DFT results

Formula & Symmetry & System & Method & Remark & Result \\
\hline
ScGaAlN3 & I4mm & - & PET-OMat-S (machine-learned potential) & - & shear modulus (Hill average) 142.3 GPa; Young's modulus (Hill average) 348.2 GPa; elastic constant C11 419.1 GPa; elastic constant C12 39.73 GPa; elastic constant C13 157.3 GPa; elastic constant C33 345.5 GPa \\
ordered Sn0.5Ge0.25Si0.25 & P-4m2, #115 & - & DFT-PBEsol & - & volume 28 Å³ per atom \\
NbO2F & P4/mmm & - & DFT-PBE & doubtful & electron effective mass 0.51 electron masses \\
ordered Mg2Si0.5Ge0.5 & P4/nmm, #129 & superlattice with 2/2 periodicity & hybrid DFT (HSE06) & - & calculated band gap 0.5 eV \\
InTe & - & sheet & PBE+D3(BJ) & - & lattice constant a 4.293 Å; mean distance to the nearest neighbour 2.815 Å; height between the outermost atoms 5.598 Å \\
TaSb2 & C2/m, #12 & - & DFT-PBE & - & density of states within about 0.4 eV of the Fermi level 0.201 states/eV per atom \\
Fe2Co2PdPtNi2 & Pmmm & 2 + 2 superlattice & EAM (force field) & - & volume 12 Å³ per atom \\
Na2Sb2S3Te & Cm & - & DFT (LDA) & - & formation energy -0.7 eV per atom \\